DFT results

With r²SCAN+rVV10 on r²SCAN geometries, we obtain for the recoil ejection of HfCl from the surface of rearranged form of bare monoclinic HfO2(001), then modified (added HCl: 0.9 per nm²) (kick along the outward normal to the group HfCl as a whole with ligands that it shared with its neighbours, which has 5 Hf-O and 1 Cl-Hf bonds to the surface and whose Hf lies 1.97 Å below the highest atom, 1.06 nm² cell at 0 K) (remark: not checked against measurements) a ΔE for removal of neutral HfCl to infinity (all atoms frozen) of 21.41 eV.
Calculations on the recoil ejection of SiBr from the surface of H-passivated Si(100)-2×1 (one H on every dimer atom) after H-to-Br exchange at an areal density of 6.8 nm⁻² (entire SiBr fragment knocked perpendicularly away from the surface, initially held by 3 Si–Si bonds with its Si atom 2.10 Å lower than the highest atom, lateral cell area 1.18 nm², 0 K) with RPBE on r²SCAN geometries (remark: the same calculation in r2SCAN missed its lab check on differences between elements' cohesive energies) yield a ΔE for removal of neutral SiBr to infinity (all atoms frozen) of 5.21 eV.